Computed values

Rh6Al2B (space group Fm-3m); PET-MAD-S 1.6 (machine-learned potential); volume: 13.1 Å³ per atom
Y3As2Bi (space group P-3m1), -0.8% biaxial strain in the (0001) plane; OFR2; computed band gap: 0.00 eV
NiAuAgIn (space group I-4m2); HSE06; elastic Debye temperature: 189.3 K
B2NP (space group I-42d); r²SCAN; volume: 8.6 Å³ per atom